Calculated properties

Ga2Al2Se3S3 in P1, 2 + 2 superlattice / PBE / CBM effective mass: 0.24 mₑ
CsSnIClBr in Pmmm, 1/1 superlattice / PBEsol (remark: doubtful: the gap is so narrow that the bands may be inverted) / CBM effective mass: 0.06 mₑ
Al2VSbO8 in P3m1, 1 + 1 superlattice / PBE / CBM effective mass: 0.97 mₑ
LaYBr3Cl3 in P3, 2/2 superlattice / PBEsol (remark: doubtful) / CBM effective mass: 1.75 mₑ